Relaxed structures from a DFT study of the aqueous cleavage of the Si-H bond of SiH(SiH3)2-H (a cluster model of silicon) by HF; 2 further explicit waters

They can include metastable forms and fragments. Learned potentials proposed many of the starting structures.

The reactants' complex (1 F, 13 H, 2 O and 3 Si atoms, singlet), relaxed in B3LYP-D4 in a continuum of water:
19
pbc="F F F"
Si -1.824 1.144 -2.021
Si -0.183 -0.5 -1.677
Si 1.768 0.447 -0.779
H 0.14 -1.154 -2.975
F 2.592 -1.157 2.894
O -1.18 0.562 2.024
O 0.3 -1.694 2.21
H -3.043 0.566 -2.647
H -2.208 1.76 -0.724
H -1.298 2.212 -2.912
H -0.709 -1.546 -0.757
H 2.376 1.374 -1.77
H 2.767 -0.599 -0.436
H 1.448 1.22 0.45
H -0.254 -0.876 2.094
H -0.664 1.277 1.618
H -1.966 0.482 1.46
H 0.274 -2.151 1.354
H 1.662 -1.367 2.595

The products' complex (1 F, 13 H, 2 O and 3 Si atoms, singlet), relaxed in B3LYP-D4 in a continuum of water:
19
pbc="F F F"
Si 1.505 -0.749 -1.329
Si -0.407 0.6 -1.526
Si -1.967 0.465 0.225
H -1.393 -2.737 -1.119
F -1.214 -0.003 -2.86
O 0.921 1.652 0.458
O 1.082 0.284 2.834
H 1.608 -1.31 0.042
H 2.74 0.028 -1.616
H 1.444 -1.884 -2.29
H -0.118 1.99 -1.953
H -2.268 1.815 0.772
H -3.244 -0.135 -0.249
H -1.444 -0.382 1.328
H 1.906 -0.224 2.898
H 0.61 2.547 0.663
H 0.384 -0.389 2.8
H 0.986 1.191 1.33
H -1.131 -2.761 -0.405

An intermediate (1 F, 13 H, 2 O and 3 Si atoms, singlet), relaxed in B3LYP-D4 in a continuum of water:
19
pbc="F F F"
Si 2.199 0.147 -0.255
Si 0.377 0.873 -1.543
Si -0.612 1.965 0.49
H -0.872 0.037 -1.623
F 0.963 0.12 -3.045
O -1.313 -2.295 -0.389
O -0.892 -1.526 1.879
H 3.246 -0.655 -0.956
H 1.729 -0.68 0.894
H 2.893 1.328 0.339
H 0.394 2.22 -2.189
H 0.17 3.069 1.151
H -1.951 2.606 0.237
H -0.935 1.083 1.684
H -2.245 -2.553 -0.502
H -1.095 -1.89 0.827
H 0.016 -1.784 2.126
H -1.172 -1.529 -0.986
H -0.901 -0.538 1.86
